r2SCAN run on WGeAs in C2/m, (001) surface finished: surface energy = 1.56 J/m2